formula, space group, case, method, remark, result
Nb2V3Fe, R-3m, +1.5% isotropic strain within the (0001) plane, DFT-r2SCAN, -, relative change in the (0001) interplanar spacing -1.619 %
PtAu3, C2/m, -, DFT-HSE06, -, wavenumber of the lowest-lying optical phonon at the Brillouin zone centre (negative if imaginary) 62.60 cm-1
ZrTi2GeO8, Cmmm, -, rigid-ion Morse (force field), -, volume 10.8 Å³ per atom
orthorhombic copper metagermanate, -, +0.5% isotropic strain within the (001) plane, MACE-MPA-0+D3(BJ) (machine-learned potential), not the ground state, E(ε) − E(0) 0.271 meV atom⁻¹; average in-plane stress (tensile positive) 0.717 GPa